First-principles data

LAK on r2SCAN geometries predicts that a Zn atom (bonded to 4 O at 1.95 to 2.09 Å) in amorphous In-Ga-Zn oxide (In:Ga:Zn = 2:1:2) (defect-free, quenched sample 3) (remark: such values missed their lab check; a learned potential made the glass; the sign means little, as η is near 1) has a ⁶⁷Zn quadrupole coupling constant (C_Q) of 18.7 MHz.
HSE06 on r2SCAN geometries predicts that a Zn atom (bonded to 4 O; 3.50 Å from the defect) at interstitial H (charge -1; as a hydroxyl; nearest metals Ga at 2.4 Å, Zn at 2.5 Å, Ga at 2.7 Å, In at 2.9 Å and Zn at 3.0 Å) in reduced-density amorphous InGaZnO4 (ρ = 5.53 g cm⁻³) (remark: such values missed their lab check; a learned potential made the glass; metals trap two of the electrons, and in HSE06 such forms are almost never as stable as charge +1; includes a lasting rearrangement of the glass) has a ⁶⁷Zn quadrupole coupling constant (C_Q) of 40.0 MHz.
HSE06 on r2SCAN geometries predicts that a Zn atom (bonded to 4 O; to 5 O without the defect; 2.58 Å from the defect) at an O vacancy (charge 0; the missing O was bonded to 1 Ga and 3 Zn; nearest metals Zn at 1.5 Å, Ga at 1.6 Å, Zn at 2.2 Å, Zn at 2.6 Å and Zn at 2.8 Å) in non-crystalline In–Ga–Zn oxide with [In]:[Ga]:[Zn] = 1:1:4 (remark: such values missed their lab check; a learned potential made the glass; includes a lasting rearrangement of the glass) has a ⁶⁷Zn quadrupole coupling constant (C_Q) of 30.7 MHz.
r2SCAN with semicore states predicts that a Zn atom (bonded to 3 O at 1.82 to 1.94 Å) in non-crystalline In–Ga–Zn oxide with [In]:[Ga]:[Zn] = 4:1:1 (quenched structure 2, no defects) (remark: such values missed their lab check; a learned potential made the glass) has a ⁶⁷Zn quadrupole coupling constant (C_Q) of 58.1 MHz.
LAK on r2SCAN geometries gives a Zn atom (bonded to 4 O; 3.47 Å from the defect) at interstitial H (charge -1; as a hydroxyl; nearest metals Zn at 2.4 Å, Zn at 2.6 Å, Zn at 2.7 Å, Zn at 2.7 Å and Zn at 2.9 Å) in amorphous indium zinc oxide with an atomic In:Zn ratio of 1:1 (remark: such values missed their lab check; a learned potential made the glass; it may ionize in a larger cell; metals trap two of the electrons, and in HSE06 such forms are almost never as stable as charge +1; includes a lasting rearrangement of the glass) a ⁶⁷Zn quadrupole coupling constant (C_Q) of -31.5 MHz.
HSE06 on r2SCAN geometries gives a Zn atom (bonded to 4 O; 3.75 Å from the defect) at an O vacancy holding one H (charge -1; as H on metal; the missing O was bonded to 1 Ga and 3 Zn; nearest metals Zn at 1.4 Å, Zn at 1.4 Å, Zn at 1.6 Å, Zn at 3.4 Å and Zn at 3.4 Å) in amorphous In-Ga-Zn oxide (In:Ga:Zn = 1:3:6) (remark: such values missed their lab check; a learned potential made the glass; metals trap two of the electrons, and in HSE06 such forms are almost never as stable as charge +1) a ⁶⁷Zn quadrupole coupling constant (C_Q) of 21.7 MHz.
LAK on r2SCAN geometries gives a Zn atom (bonded to 4 O; 3.64 Å from the defect) at an O vacancy (charge 0; the missing O was bonded to 1 In and 3 Zn; nearest metals Zn at 1.4 Å, Zn at 1.8 Å, In at 2.0 Å, Zn at 2.5 Å and Zn at 3.1 Å) in amorphous indium zinc oxide with an atomic In:Zn ratio of 1:3 (remark: such values missed their lab check; a learned potential made the glass; the structure isn't a minimum in HSE06) a ⁶⁷Zn quadrupole coupling constant (C_Q) of 24.6 MHz.
HSE06 on r2SCAN geometries predicts that a Zn atom (bonded to 4 O at 1.89 to 2.20 Å) in amorphous Ga-Zn oxide (Ga:Zn = 1:5) (defect-free, quenched sample 2) (remark: such values missed their lab check; a learned potential made the glass) has a ⁶⁷Zn quadrupole coupling constant (C_Q) of 21.3 MHz.
HSE06 on r2SCAN geometries predicts that a Zn atom (with a share of the trapped electrons; neighbours O at 1.98, 2.12 and 2.18 Å; nearest metal Zn at 2.47 Å; 3.6 Å from the defect) at interstitial H (charge -1; as a hydroxyl; nearest metals Ga at 2.5 Å, Ga at 2.6 Å, Ga at 2.6 Å, In at 2.7 Å and Ga at 3.4 Å) in non-crystalline In–Ga–Zn oxide with [In]:[Ga]:[Zn] = 1:2:1 (remark: such values missed their lab check; a learned potential made the glass; metals trap two of the electrons, and in HSE06 such forms are almost never as stable as charge +1; includes a lasting rearrangement of the glass; the sign means little, as η is near 1) has a ⁶⁷Zn quadrupole coupling constant (C_Q) of 28.6 MHz and an asymmetry ηQ of the quadrupole coupling tensor of 0.92.
HSE06 on r2SCAN geometries predicts that a Zn atom (bonded to 4 O; 3.59 Å from the defect) at an O vacancy holding one H (charge -1; as H on metal; the missing O was bonded to 2 In and 2 Zn; nearest metals Zn at 1.8 Å, In at 2.0 Å, Zn at 2.3 Å, In at 2.7 Å and In at 3.7 Å) in amorphous In-Ga-Zn oxide (In:Ga:Zn = 5:1:6) (remark: such values missed their lab check; a learned potential made the glass; it may ionize in a larger cell; metals trap two of the electrons, and in HSE06 such forms are almost never as stable as charge +1) has a ⁶⁷Zn quadrupole coupling constant (C_Q) of -12.4 MHz.
HSE06 on r2SCAN geometries predicts that a Zn atom (bonded to 4 O; 2.62 Å from the defect) at interstitial H (charge -1; as a hydroxyl; nearest metals Ga at 2.4 Å, Zn at 2.6 Å, In at 2.8 Å, In at 2.9 Å and Ga at 3.2 Å) in non-crystalline In–Ga–Zn oxide with [In]:[Ga]:[Zn] = 1:4:1 (remark: such values missed their lab check; a learned potential made the glass; metals trap two of the electrons, and in HSE06 such forms are almost never as stable as charge +1) has a ⁶⁷Zn quadrupole coupling constant (C_Q) of 25.5 MHz.
HSE06 on r2SCAN geometries predicts that a Zn atom (neighbours O at 1.98, 2.04, 2.06, 2.10 and 2.14 Å; nearest metal Zn at 2.85 Å; 2.65 Å from the defect) at interstitial H (charge +1; as a hydroxyl; nearest metals In at 2.6 Å, In at 2.6 Å, Zn at 2.7 Å, Zn at 2.8 Å and Zn at 3.0 Å) in amorphous indium zinc oxide with an atomic In:Zn ratio of 2:1 (remark: such values missed their lab check; a learned potential made the glass; includes a lasting rearrangement of the glass) has a ⁶⁷Zn quadrupole coupling constant (C_Q) of -12.0 MHz and an asymmetry ηQ of the quadrupole coupling tensor of 0.24.